crystal	space group	case	functional	remark	⁹¹Zr principal hyperfine coupling constant of smallest magnitude [MHz]	zirconium-91 principal hyperfine coupling (intermediate in magnitude) [MHz]	⁹¹Zr principal hyperfine coupling constant of largest magnitude [MHz]
monoclinic ZrO2	P21/c, No. 14	pair made of H at an interstitial site and La substituting for Zr, charge -1, spin 1/2, about C1 symmetry, nucleus: Zr with 7 O at 2.09 to 2.27 Å, 3.32 Å from the atom with the most spin	HSE06 hybrid DFT	hardly checked against measurements for such a metal; this charge is never the stable one; much of the isotropic part may be the PAW potential's error; the isotropic part is numerically unsure by about 3 MHz; the orbital term is left out, and may be large; the isotropic part lacks core polarization	12.5	26.7	29.7